HSE06 ΔSCF on r2SCAN+rVV10 geometries run on hydroxylated wurtzite ZnO(0001) surface with 5.6 OH per nm² in bridge sites, In atom (in C4H10In; bonded to 2 C, and to 2 O of the surface) of the adsorbed product of the step O-H* + InEt3 → O-InEt2* + C2H6, coverage 0.92 per nm² (remark: not checked against measurements; the slab has an unscreened polarization field; the product may have lower forms) finished: core-level In 3d5/2 binding-energy shift (relative to In bonded to 3 C in gaseous InEt3) = -2.83 eV
PBE0-D3(BJ)/SMD//B3LYP-D4 run on Si-O bond rupture in Si(OH)3-OH induced by OH⁻ in aqueous solution, 2 further explicit waters, etchant at 1 mol/L, associative path (remark: this method missed its lab check) finished: relative Gibbs energy of the pre-reactive complex (25 °C, separated reactants as zero) = -18.1 kJ mol⁻¹, ΔG‡(TS1) vs. separated reactants (Si–O formation, 25 °C) = 31.6 kJ mol⁻¹, ΔG(separated reactants → intermediate adduct) at 25 °C = 8.1 kJ mol⁻¹, relative free energy of TS2 at 25 °C (Si-O cleavage, separated reactants taken as zero) = 32.7 kJ mol⁻¹, relative free energy of the product complex (PC) at 25 °C, with the sum of the isolated reactants set to zero = -23.8 kJ mol⁻¹
r2SCAN on r2SCAN+rVV10 geometries run on Ru(0001) slab with H adatoms in threefold fcc sites at full monolayer coverage, C atom (in C12H33HfN4, which has no bond to the surface; bonded to 3 H and N; C-N 1.45 Å; one of 3 alike) of reacted Hf(NEtMe)4 (turned into C12H33HfN4 (with H from the slab, with no bond to the surface)), coverage 0.63 per nm² (remark: other products may be lower; the hole is probably overscreened in this small cell; a charge-transfer final state, so the main line may lie higher) finished: Bader charge of C with the core hole (hole charge included) = -0.82 e, adsorbate Bader electron gain in the core-hole state (overstates charge transfer) = 0.63
binary-encounter-Bethe (BEB) theory on G0W0 levels//ωB97X-D3(BJ) run on gaseous CFCl2Br, name: bromodichlorofluoromethane (remark: this method missed its lab check) finished: maximum total electron-impact ionization cross section = 13.1 Å²
hybrid DFT (HSE06) run on V_O+NH defect near the interface of a-Al2O3 on β-Ga2O3(-201), 1.1 Å into the amorphous Al2O3 from interface 1 (remark: one site in one model; the passivant doesn't stay bonded at the defect; this method missed its lab check) finished: 14N isotropic hyperfine interaction at the main spin-bearing atom, charge state +1 = 25.5 MHz
HSE06 on r2SCAN geometries run on amorphous InZnO_x (In/Zn = 1/1), Zn atom (bonded to 4 O; 2.56 Å from the defect) at interstitial H (charge -1; as a hydroxyl; nearest metals Zn at 2.6 Å, Zn at 2.6 Å, In at 2.7 Å, In at 2.7 Å and Zn at 3.0 Å) (remark: such values missed their lab check; a learned potential made the glass; it may ionize in a larger cell; metals trap two of the electrons, and in HSE06 such forms are almost never as stable as charge +1; includes a lasting rearrangement of the glass; the sign means little, as η is near 1) finished: ⁶⁷Zn NMR quadrupolar coupling parameter C_Q = 33.2 MHz
HSE06 ΔSCF on r2SCAN+rVV10 geometries run on bare AlN(10-10), Cl atom (in Cl4Si2; bonded to Si, and to Al of the surface; one of 2 alike) of reacted Si2Cl6 (split into Cl4Si2 (on Al and N) and 2 × Cl (on Al)), coverage 1.08 per nm² (remark: not checked against measurements; other products may be lower) finished: Cl 2p3/2 binding energy minus that of Cl bonded to Si in gaseous Si2Cl6 = -0.99 eV
r2SCAN+rVV10 run on layered hexagonal (held flat) AlN with Ga on 12.5% of the cation sites and La on 12.5% of the cation sites, stress-free, one quasi-random Al36Ga6La6N48 cell finished: CN_eff(Al) = 4.0, mean bond length of aluminum atoms = 1.933 Å, CN_eff(La) = 4.6, mean bond length of lanthanum atoms = 2.337 Å, CN_eff(Ga) = 4.2, mean bond length of gallium atoms = 2.012 Å